DFT results

A neutral Pt-on-Mg antisite defect in InPt2Mg (I4/mmm) (32-atom cell, chemical potentials of the pure elements) was studied in OFR2 (remark: doubtful: it includes the strain energy of another functional's geometry), where its energy of formation equals 1.0 eV.
A neutral missing Ca atom (site 1 of 3) in Ga3Ca5 (Fmmm) (Ga-rich environment, 32 atoms per supercell) was studied in PBEsol, where its energy of formation equals 0.9 eV.
A neutral missing Zr atom in MoTa2Zr2C5 (C2/m) (30-atom cell, chemical potentials of the pure elements) was studied in r²SCAN, where its energy of formation equals 5.8 eV.
Within r²SCAN, the neutral H interstitial in CaSb2O4 (C2/m) (28-atom cell, chemical potentials of the pure elements) (remark: doubtful: it includes the strain energy of another functional's geometry) is found to have an energy of formation of 1.3 eV.
Within PBEsol, a neutral missing Hf atom in TaTiHf2N (P4/mmm) (40-atom cell, chemical potentials of the pure elements) is found to have an energy of formation of 4.2 eV.
Within r²SCAN, a neutral Al vacancy in MgIrRhAl (F-43m) (32-atom cell, from the pure elements) is found to have an energy of formation of 5.5 eV.
A neutral Cr vacancy (site 1 of 2) in ScAgCr2O8 (I-4m2) (36-atom cell, from the pure elements) was studied in PBEsol (remark: doubtful), where its energy of formation equals 9.7 eV.
Within r²SCAN, a neutral Pt-on-Cu antisite defect (next to 8 Cu, 3 Ni and 1 Pt) in Cu6NiPt (C2/m) (32-atom cell, chemical potentials of the pure elements) is found to have an energy of formation of -0.3 eV.
Within r²SCAN, a neutral missing Ge atom (site 2 of 3) in IrGe2 (C2/m) (Ge-rich environment, 36 atoms per supercell) is found to have an energy of formation of 1.7 eV.
Within r²SCAN, a neutral missing Sc atom in Rh2Sc3Mg3 (P-62m) (24-atom cell, chemical potentials of the pure elements) is found to have an energy of formation of 2.9 eV.
A neutral missing Cr atom in CrHgF6 (R-3) (32-atom cell, chemical potentials of the pure elements) was studied in r²SCAN, where its energy of formation equals 14.2 eV.
Within PET-OMat-S (machine-learned potential), a neutral missing Mn atom in Rh3Mn2La (P6/mmm) (36-atom cell, chemical potentials of the pure elements) is found to have an energy of formation of 0.9 eV.
A neutral missing Sc atom in AgNiSc2 (P4/mmm) (32-atom cell, chemical potentials of the pure elements) was studied in HSE06 (remark: doubtful: it includes the strain energy of another functional's geometry), where its energy of formation equals 1.4 eV.
Within r²SCAN, a neutral missing Sc atom in InSc2N (R-3m) (28-atom cell, chemical potentials of the pure elements) is found to have an energy of formation of 3.3 eV.
Within r²SCAN, a neutral missing Sr atom (site 1 of 2) in Ti2ScSr3O9 (P-3m1) (30-atom cell, chemical potentials of the pure elements) is found to have an energy of formation of 10.1 eV.
A neutral missing Cu atom (site 2 of 2) in Cu3TiS4 (I-42m) (32-atom cell, chemical potentials of the pure elements) was studied in optPBE-vdW (remark: doubtful: it includes the strain energy of another functional's geometry), where its energy of formation equals 1.3 eV.